Calculated properties

SrCu2S2 (I4/mmm) was studied in GGA-PBEsol, where its unit cell dimension a equals 3.734 angstrom, its unit cell dimension c equals 12.28 angstrom, its mass density equals 5.410 g/cm³, its average nearest-neighbor distance equals 2.512 angstrom and its shortest interatomic contact equals 2.367 angstrom.
Within AM05, a slab cut parallel to the (001) plane of FeSb2 (about 8 Å thick, with Co for the outermost Fe) is found to have a WF of 4.22 eV.
A H atom occupying an O lattice site (H_O) in ThO2 (#225) (1 in 16) was studied in r²SCAN, where its unit cell dimension a equals 5.602 angstrom, its avg. dopant–NN distance (4 neighbors) equals 2.453 angstrom and its volume change per atom equals 0.033 %.
As measured, undoped Al0.25Ga0.25In0.5P (alloy, F-43m) has a band gap of 2.25 eV (disordered alloy, at direct-indirect crossover composition). Neutral antisite In on the Al sublattice (In_Al) in In2GaAlP4 (#82) (32-atom cell) was studied in PBE0@PBE, where its calculated largest energy gap near the Fermi level equals 2.829 eV and its calculated energy of the lowest unoccupied state relative to the highest occupied state equals 2.829 eV.
The (100) face of TaAs (#109) (5.1 Å film) was studied in PET-OMAD-S (machine-learned potential), where its surface energy σ equals 2.46 J/m².
In3AlGa2N6 (#157) was studied in GFN1-xTB (tight binding), where its transverse wave speed cT in a polycrystalline solid equals 2.570 km s⁻¹ and its Debye temperature from elastic constants equals 347.7 K.
Within r²SCAN, LaYAl2O6 (Imm2) is found to have a calculated largest energy gap near the Fermi level of 4.671 eV and a calculated energy of the lowest unoccupied state relative to the highest occupied state of 4.671 eV.
Neutral antisite Se on the Sb sublattice (Se_Sb) in NaSbSeTe (#160) (28-atom cell, from the pure elements) was studied in SevenNet-l3i5 (machine-learned potential), where its defect formation enthalpy ΔHf equals 0.86 eV.
In the lab, SnO2 (rutile, P42/mnm) shows a formation enthalpy of -138.8 kcal/mol. columbite-type SnO2 was studied in PW91 (remark: doubtful: it includes the strain energy of another functional's geometry), where its formation enthalpy equals -1.66 eV per atom.
When Si (Fd-3m) is measured, the density is 2329 kg/m³ (293 K). Within GGA-PBEsol, β-tin Si (I41/amd) is found to have a unit cell dimension a of 4.811 angstrom, a unit cell dimension c of 2.594 angstrom, a mass density of 3.107 g/cm³, an average nearest-neighbor distance of 2.491 angstrom and an average nearest-neighbor distance around Si (CN = 6) of 2.526 angstrom.
A Ge atom occupying a N lattice site (Ge_N) (site 2 of 4) in alpha-Si3N4 (1 in 16) was studied in revTPSS (remark: doubtful: the moment doesn't fit the electron count, so bands are partly filled on this k-mesh), where its M_tot per cell equals 0.500 Bohr magnetons and its maximum local spin moment equals 0.158 Bohr magnetons.
Mo4S5Se3 (#6) was studied in PBE+D3(BJ), where its formation enthalpy equals -0.89 eV per atom.